First-principles data

Formula & System & Method & Interlayer binding energy E$_b$ of the two sheets [J m⁻²] \\
\hline
InGaSe2 & sheet, two layers, turned 180°, Se over In & PBE+D3(BJ) & 0.291 \\
boron nitride & 2D sheet, two layers, turned 180°, N over a hollow & r2SCAN+rVV10 & 0.305 \\
Sb2SeTe2 & sheet, two layers, parallel, Se over a deeper Te & PET-OMat-S+D3(BJ) (machine-learned potential) & 0.385 \\
BiSbTe3 & sheet, two layers, parallel, Te over Te & MACE-MPA-0+D3(BJ) (machine-learned potential) & 0.268 \\
InGaS$_2$ & 2D sheet, two layers, parallel, S over Ga & PBE+D3(BJ) & 0.282 \\
lead selenide & 2D sheet, two layers, parallel, Pb over Se & DFT (LDA) & 0.129 \\
SnS2 & sheet, two layers, parallel, S over Sn & PBE+D3(BJ) & 0.284 \\
InGaTe2 & sheet, two layers, parallel, Te over a hollow & r2SCAN+D4 & 0.197 \\
gallium(II) sulfide & 2D sheet, two layers, turned 180°, S over a hollow & PET-OMAD-S+D3(BJ) (machine-learned potential) & 0.434 \\
bismuth telluride & 2D sheet, two layers, turned 180°, Te over a deeper Te & r2SCAN+rVV10 & 0.282 \\
GaSe & sheet, two layers, turned 180°, Se over a hollow & DFT (LDA) & 0.144 \\
magnesium chloride & 2D sheet, two layers, parallel, Cl over Mg & PBE+D4 & 0.148 \\
GeScSbSe$_4$ & 2D sheet, two layers, parallel, Se over Se & PBE+D3(BJ) & 0.258 \\
SnZnTe$_2$ & 2D sheet, two layers, parallel, Te over a hollow & r2SCAN+D3(BJ) & 0.261 \\
molybdenum disulfide & 2D sheet, two layers, turned 180°, S over Mo & MACE-MPA-0+D3(BJ) (machine-learned potential) & 0.555 \\
BiSbSe$_2$Te & 2D sheet, two layers, parallel, Se over Bi & PBEsol+D3(BJ) & 0.574 \\